DFT results

| compound | space group | theory | lowest Γ-point phonon frequency excluding acoustic modes (imaginary reported as negative) [cm^-1] |
|---|---|---|---|
| BrF3PdRb2 | #38 | DFT-r2SCAN | 45.35 |